Calculated properties

compound	space group	functional	result
CrLiCs2I6	P-3m1, #164	r2SCAN+U+rVV10	mean spins with what they induce (Cr) 3 μB
In4VCl6	P4/mnc	r2SCAN+U+rVV10	energy above hull 13 meV/atom; density 4.06 g/cm³
C6H8N2O2S2	P21/c, #14	r2SCAN + spin-orbit coupling	valence spin splitting 0.00 meV; valence spin splitting coefficient α 0.00 eV Å; conduction spin splitting 0.00 meV; conduction spin splitting coefficient α 0.00 eV Å
Al2PtV	P4/mmm, #123	r2SCAN	log moment slope with log volume 1.01; hydrostatic bulk modulus 159 GPa
Ta2EuK2O7	I4/mmm, #139	HSE06	calculated least direct gap 0.70 eV
LuAg(CO3)2	C2/c	r2SCAN	mean Bader basin volume (Ag) 20.6 Å³; mean Bader basin volume (Lu) 11.5 Å³; mean Bader basin volume (C) 2.9 Å³; mean Bader basin volume (O) 13.5 Å³
CdO2H2	Cm, #8	r2SCAN	hole mass (at 2° from c) 1.3 m_e; hole mass (at 2° from the normal to the bc plane) 4.1 m_e; hole mass (along b) 6.3 m_e
MgCaSrP2	Cmc21, #36	r2SCAN + spin-orbit coupling	r2SCAN gap with the coupling 1.44 eV
Sc6RuGe2	P-62m	r2SCAN	site moments (Ru) -0.09 μB
TlCsCl2	R-3m, #166	r2SCAN+rVV10	calculated least direct gap with spin-orbit coupling 3.84 eV
HoCeH2I4	P-6m2, #187	r2SCAN+rVV10	formation energy -1.39 eV per atom
GaMgBa2	Cmcm, #63	r2SCAN	shear modulus 13.7 GPa; Young's modulus 34.4 GPa; Poisson ratio 0.25; density 4.35 g/cm³; hydrostatic bulk modulus 23.4 GPa; universal anisotropy index 0.80
NaAg2OsCl8	P2/m	r2SCAN+rVV10	states at the Fermi level per eV per atom of its element (Ag 4d) 0.35; states at the Fermi level per eV per atom of its element (Os 5d) 0.36; states at the Fermi level per eV per atom of its element (Cl 3p) 0.16
Cu3Mg4	P6/mmm, #191	r2SCAN	mean Bader basin volume (Mg) 7.6 Å³; mean Bader basin volume (Cu) 22.8 Å³
Co6TiAs4	P-6m2, #187	r2SCAN	states at the Fermi level 0.41 per eV per atom
PtIr2Rh8	C2/m, #12	r2SCAN	mean Bader charge (Rh) 0.07 e; mean Bader charge (Ir) -0.10 e; mean Bader charge (Pt) -0.33 e
VMgRbI6	C2, #5	r2SCAN+U+rVV10	formation energy -1.00 eV per atom
Ga3RuTb	Pm-3m, #221	r2SCAN	volume 17.4 Å³ per atom
Pd2NiGa	Fm-3m	r2SCAN	interband ε2 (3 eV) 13; interband ε2 (5 eV) 6.8
Mn3GaC	Pm-3m	r2SCAN	field gradient Vzz (Mn) -11.9 ×10²¹ V/m²; field gradient's asymmetry (Mn) 0.00; quadrupole coupling size (Mn) 94.7 MHz; highest NQR line (Mn) 28.4 MHz; field gradient Vzz (Ga) 1.44 ×10²¹ V/m²; field gradient's asymmetry (Ga) 0.00
AgSb4Se7	P-3m1, #164	r2SCAN+rVV10	states at the Fermi level 0.30 per eV per atom
Mg17Zn11Al	Cm	r2SCAN	mean Bader charge (Mg) 1.40 e; mean Bader charge (Zn) -2.01 e; mean Bader charge (Al) -1.67 e
Ga6Ba5F2	P-3c1, #165	r2SCAN	formation energy -1.40 eV per atom
CoRbF3	Cmcm, #63	r2SCAN+U	distance to the next valence band of its spin 0.00 eV; distance to the valence top of the other spin 0.11 eV